Computed values

According to HSE06, rhombohedral ScGaO3 [R3m] has a calculated smallest direct gap of 3.699 eV.